Computed values

According to PBEsol+U, a sheet of NiO8Cl2 (-0.5% biaxial strain in its plane) has an ionization potential of 8.29 eV.
According to rSCAN, a 2D form of SnPtS4 has an ionization potential of 6.42 eV.
According to PBE0@PBE, a sheet of BiSbSe2Te (+2% biaxial strain in its plane) has an ionization potential of 6.40 eV.
At the PBEsol level, a sheet of TiPtS2Se2 (remark: doubtful) shows an ionization potential of 5.23 eV.
At the HSE06@PBE level, a sheet of Mo3S5Te (+0.5% biaxial strain in its plane) (remark: doubtful) shows an ionization potential of 5.37 eV.
According to HSE06, a sheet of GeBiSbTe4 (remark: doubtful) has an ionization potential of 5.54 eV.
At the HSE06 level, a sheet of W2S3Se (+2% uniaxial strain along a shortest lattice vector) (remark: doubtful) shows an ionization potential of 5.77 eV.
At the WC level, a 2D form of TiSn3S8 shows an ionization potential of 6.47 eV.
According to PBE, a 2D form of SnSSe (+2.25% uniaxial strain in its plane, at right angles to a shortest lattice vector, other dimensions held) has an ionization potential of 6.16 eV.
At the r²SCAN level, a sheet of In2SeS (remark: doubtful) shows an ionization potential of 6.33 eV.
According to PBEsol, a 2D form of RuNiCl6 (-0.5% biaxial strain in its plane) has an ionization potential of 6.26 eV.
According to PBEsol, a 2D form of MnBi2S4 (+0.5% biaxial strain in its plane) has an ionization potential of 5.54 eV.
At the PBE+D3 level, a 2D form of BiSbTe3 shows an ionization potential of 5.10 eV.
According to HSE06@PBE, a 2D form of GeSe (+1.5% uniaxial strain along a shortest lattice vector) has an ionization potential of 4.53 eV.
According to LDA, a 2D form of SnBi2Te4 has an ionization potential of 5.38 eV.
According to PBEsol, a 2D form of SnPt2SSe5 (+0.5% uniaxial strain in its plane, at right angles to a shortest lattice vector) (remark: doubtful) has an ionization potential of 5.59 eV.
At the PBE level, a sheet of PbSnO2 (+1% uniaxial strain in its plane, at right angles to a shortest lattice vector) shows an ionization potential of 4.63 eV.
At the optB86b-vdW level, a 2D form of Sn3S5Se (remark: doubtful) shows an ionization potential of 6.46 eV.
At the LDA level, a 2D form of Hf2TiSnS8 shows an ionization potential of 6.44 eV.
According to HSEsol, a sheet of Sn3V2O8 (+2.4% biaxial strain in its plane) has an ionization potential of 6.35 eV.
At the PBEsol level, a 2D form of GaTe shows an ionization potential of 5.35 eV.
According to PBE, a 2D form of BiInSe2Te (+1% biaxial strain in its plane) (remark: doubtful) has an ionization potential of 5.54 eV.
At the PBEsol level, a 2D form of PbTiBr6 (+0.8% uniaxial strain along a shortest lattice vector) shows an ionization potential of 6.66 eV.
At the PBEsol level, a 2D form of MoSSe (remark: doubtful) shows an ionization potential of 6.05 eV.